First-principles data

Y6FeAs2 (Pmc21) / r2SCAN / nearest-neighbour bond length d(Y–Fe) 2.82 angstrom / nearest-neighbour bond length d(Y–As) 3.03 angstrom
sodium tetrathiotantalate (Na₃TaS₄) (Fdd2, #43) / r2SCAN / nearest-neighbour bond length d(Ta–S) 2.26 angstrom / nearest-neighbour bond length d(Na–S) 2.81 angstrom
AgPdSbS₃ (P2₁2₁2₁, #19) / r2SCAN / nearest-neighbour bond length d(Pd–S) 2.34 angstrom / nearest-neighbour bond length d(Sb–S) 2.48 angstrom / nearest-neighbour bond length d(Ag–S) 2.52 angstrom
Ba₂MnPd₃As₄ (P4̄m2, #115) / r2SCAN / nearest-neighbour bond length d(Pd–As) 2.55 angstrom / nearest-neighbour bond length d(Mn–As) 2.64 angstrom / nearest-neighbour bond length d(Ba–As) 3.41 angstrom
Ba₂ScNbS₆ (R3̄m, #166) / r2SCAN / nearest-neighbour bond length d(Nb–S) 2.42 angstrom / nearest-neighbour bond length d(Sc–S) 2.48 angstrom / nearest-neighbour bond length d(Ba–S) 3.47 angstrom
Na₃Ca₂PdO₆ (C2/m, #12) / r2SCAN / nearest-neighbour bond length d(Pd–O) 2.01 angstrom / nearest-neighbour bond length d(Ca–O) 2.32 angstrom / nearest-neighbour bond length d(Na–O) 2.33 angstrom
La₂YAl₂ (Immm, #71) / r2SCAN / smallest aluminum–aluminum separation d_min 2.73 angstrom / smallest lanthanum–lanthanum separation d_min 3.12 angstrom / nearest-neighbour bond length d(Y–Al) 3.31 angstrom
Cs₃RbMn₂Cl₈ (P3̄m1, #164) / r2SCAN+U+rVV10 / nearest-neighbour bond length d(Mn–Cl) 2.31 angstrom / nearest-neighbour bond length d(Rb–Cl) 3.05 angstrom / nearest-neighbour bond length d(Cs–Cl) 3.27 angstrom
In₅Se₆ (C2/m, #12) / r2SCAN+rVV10 / nearest-neighbour bond length d(In–Se) 2.78 angstrom
Sc₃CoIn₃Ge₂ (P6̄2m, #189) / r2SCAN / nearest-neighbour bond length d(Co–In) 2.65 angstrom / nearest-neighbour bond length d(In–Ge) 2.71 angstrom / nearest-neighbour bond length d(Sc–Co) 2.80 angstrom
Ca3Cu7Si4 (C2/m) / r2SCAN / nearest-neighbour bond length d(Cu–Si) 2.36 angstrom / nearest-neighbour bond length d(Ca–Cu) 2.93 angstrom
ScAuIn (P6̄2m, #189) / r2SCAN / nearest-neighbour bond length d(Au–In) 2.78 angstrom / nearest-neighbour bond length d(Sc–Au) 2.97 angstrom
Ca₈CuIn₂ (C2/m, #12) / r2SCAN / nearest-neighbour bond length d(Ca–Cu) 3.07 angstrom / nearest-neighbour bond length d(Ca–In) 3.21 angstrom
Li₂CeThSe₄ (P2/m, #10) / r2SCAN / nearest-neighbour bond length d(Li–Se) 2.84 angstrom / nearest-neighbour bond length d(Th–Se) 2.93 angstrom / nearest-neighbour bond length d(Ce–Se) 2.99 angstrom
Mg₂Rh₂PdZn₅ (P4/mbm, #127) / r2SCAN / nearest-neighbour bond length d(Rh–Zn) 2.50 angstrom / nearest-neighbour bond length d(Mg–Rh) 2.57 angstrom / nearest-neighbour bond length d(Pd–Zn) 2.70 angstrom
Mg₆Cd₂Ga (P6̄2m, #189) / r2SCAN / nearest-neighbour bond length d(Mg–Ga) 2.80 angstrom / nearest-neighbour bond length d(Mg–Cd) 2.94 angstrom
Pd₂AuSn₂ (P3̄m1, #164) / r2SCAN / nearest-neighbour bond length d(Pd–Sn) 2.72 angstrom / nearest-neighbour bond length d(Pd–Au) 2.81 angstrom
MnThI₆ (P3̄1m, #162) / r2SCAN+U+rVV10 / nearest-neighbour bond length d(Mn–I) 2.94 angstrom / nearest-neighbour bond length d(Th–I) 3.07 angstrom
Ti₆PtGa₅ (Immm, #71) / r2SCAN / nearest-neighbour bond length d(Pt–Ga) 2.74 angstrom / nearest-neighbour bond length d(Ti–Ga) 2.77 angstrom
MnCu₆Zn (C2/m, #12) / r2SCAN / smallest copper–copper separation d_min 2.55 angstrom / nearest-neighbour bond length d(Cu–Zn) 2.56 angstrom / nearest-neighbour bond length d(Mn–Cu) 2.57 angstrom
HfV₁₄W (Cmmm, #65) / r2SCAN / smallest vanadium–vanadium separation d_min 2.52 angstrom / nearest-neighbour bond length d(Hf–V) 2.65 angstrom / nearest-neighbour bond length d(V–W) 2.65 angstrom
C₆H₄BClFIO₂ (P1̄, #2) / r2SCAN+rVV10 / nearest-neighbour bond length d(H–O) 0.97 angstrom / nearest-neighbour bond length d(C–H) 1.08 angstrom / nearest-neighbour bond length d(C–F) 1.34 angstrom / nearest-neighbour bond length d(B–O) 1.35 angstrom / smallest carbon–carbon separation d_min 1.38 angstrom / nearest-neighbour bond length d(O–I) 2.08 angstrom
MgPdAs (F4̄3m, #216) / r2SCAN / nearest-neighbour bond length d(Mg–Pd) 2.61 angstrom / nearest-neighbour bond length d(Pd–As) 2.61 angstrom
Pd₁₅CuBi₄ (P4/mmm, #123) / r2SCAN / nearest-neighbour bond length d(Pd–Cu) 2.71 angstrom / smallest palladium–palladium separation d_min 2.71 angstrom / nearest-neighbour bond length d(Pd–Bi) 2.78 angstrom